Calculated properties

| Compound | Case | Method | Remark | Result |
|---|---|---|---|---|
| amorphous Zr49Al40Ta11 oxide | - | r2SCAN with HSE06's shift | a learned potential made the glass | calculated Tauc gap 5.193 eV; refractive index at 633 nm 2.004 |
| amorphous Si46H27C14N13 at 2.032 g/cm³ | - | r2SCAN+rVV10 | a learned potential made the glass | electronic dielectric constant 5.97; static dielectric constant 9.03 |
| glassy cobalt-hafnium-tantalum (81 at.% Co, 10 at.% Hf and 9 at.% Ta) | - | r²SCAN | a learned potential made the glass; some cells are partly ordered | harmonic heat capacity (100 K) 0.181 J/(g K); harmonic heat capacity (150 K) 0.235 J/(g K); harmonic heat capacity (200 K) 0.261 J/(g K); harmonic heat capacity (250 K) 0.276 J/(g K); harmonic heat capacity (300 K) 0.284 J/(g K); harmonic heat capacity (400 K) 0.293 J/(g K) |
| In25.3Hf10.7Zn2.3O61.7 glass | - | r2SCAN+rVV10 | a learned potential made the glass; this method failed its lab check; its conductivities tend to be low | Allen-Feldman thermal conductivity at 300 K 0.789 W/(m K); thermal diffusivity at 300 K 0.316 mm²/s |
| amorphous W78Ti22 | - | r²SCAN | a learned potential made the glass; some cells are partly ordered | harmonic heat capacity (500 K) 0.159 J/(g K); harmonic heat capacity (600 K) 0.160 J/(g K) |
| TiO2 glass | N interstitial defect, site average | HSE | this method failed its lab check; a learned potential made the glass | effective correlation energy U (charge 0) 0.57 eV; effective correlation energy U (charge -1) 0.85 eV; effective correlation energy U (charge -2) -1.55 eV |
| Hf13.6La11.4Al9.2Zr2.6O63.2 glass | - | r2SCAN+rVV10 | a learned potential made the glass | electronic dielectric constant 3.90; static dielectric constant 19.0 |
| Si33.4Al4.6O39.1N23 glass | - | r2SCAN+rVV10 | a learned potential made the glass | harmonic heat capacity (500 K) 0.969 J/(g K); harmonic heat capacity (600 K) 1.04 J/(g K) |
| Zn18.5Ga9.3In6.9W5.6O59.7 glass | - | r2SCAN+rVV10 | a learned potential made the glass | density 6.09 g/cm³ |
| amorphous Zr93Ta7 oxide | - | r2SCAN with HSE06's shift | a learned potential made the glass | calculated Tauc gap 5.010 eV; refractive index at 633 nm 2.205 |
| glassy cobalt-silicon-boron (65 at.% Co, 15 at.% Si and 20 at.% B) | - | r²SCAN | a learned potential made the glass | density 7.59 g/cm³ |
| Ti23.4Pb14.9O61.7 glass | - | r2SCAN+rVV10 | a learned potential made the glass | electronic dielectric constant 5.20; static dielectric constant 31.7 |
| silicon-oxygen glass (93 at.% Si and 7 at.% O, 2.376 g/cc) | - | r2SCAN+rVV10 | a learned potential made the glass; this method failed its lab check; its conductivities tend to be low | Allen-Feldman thermal conductivity (600 K) 0.788 W/(m K) |
| amorphous La56Si44 oxynitride with 30% N | - | r²SCAN | a learned potential made the glass | calculated gap with tail states 3.202 eV |
| amorphous W75Hf11Ni8Si6 | - | r²SCAN | a learned potential made the glass; some cells are partly ordered | density 16.7 g/cm³ |
| Sn21.2Zn7.4Ga5.2Al3.4O62.8 glass | - | r2SCAN+rVV10 | a learned potential made the glass | mean Born charge (Al) 2.96 e; mean Born charge (Ga) 2.95 e; mean Born charge (O) -2.03 e; mean Born charge (Sn) 4.03 e; mean Born charge (Zn) 2.19 e |